First-principles data

Q: What does a dielectric-dependent hybrid + SOC give for LaGaO3/La0.5Bi0.5Al0.25Sc0.75O3 on La0.5Bi0.5Al0.25Sc0.75O3(001) (remark: this method failed a lab check: barrier for electrons)?
A: The barrier height for electrons going from LaGaO3 to La0.5Bi0.5Al0.25Sc0.75O3 is -0.717 eV.

Q: What does r²SCAN+rVV10 give for P63/mmc BN(0001) on Fm-3m TaC(100) (remark: an idealized interface; this method failed its lab check)?
A: The inverse interfacial capacitance density in the optical limit is 1.7 m²/F and the clamped-ion EOT penalty is 0.6 angstrom.

Task: estimate the r²SCAN+rVV10 result for a tetragonal CoPt (001)/cubic Al (100) stack.
Answer: ideal work of separation 4.32 J m⁻², minimum atom–atom distance between film and substrate 2.40 angstrom and CPD 0.96 eV

Task: estimate the r²SCAN+rVV10 result for a rhombohedral TeO3 (10-11)/cubic PbS (100) stack.
Answer: ideal work of separation 1.61 J m⁻², minimum atom–atom distance between film and substrate 1.58 angstrom and interface dipole Δ 3.45 eV